Simulation summary

According to DD-PBE0, interstitial H in non-crystalline In-Mg oxide of metal ratio In:Mg = 5:1 (remark: a learned potential made the glass; the activation energy is too high, to judge by measurements on In-Ga-Zn oxides) has a standard deviation over samples of the long-range migration barrier from the deepest site (charge +1) of 0.22 eV.

According to HISS, interstitial H in non-crystalline In-Ge oxide of metal ratio In:Ge = 5:1 (remark: a learned potential made the glass; the activation energy is too high, to judge by measurements on In-Ga-Zn oxides) has a standard deviation over samples of the long-range migration barrier from the deepest site (charge +1) of 0.16 eV.

At the HSE06 (relaxed in HSE06) level, interstitial H in amorphous In-Ga-Sn oxide (In:Ga:Sn = 4:1:1) (remark: a learned potential made the glass; the activation energy is too high, to judge by measurements on In-Ga-Zn oxides) shows a standard deviation over samples of the long-range migration barrier from the deepest site (charge +1) of 0.12 eV.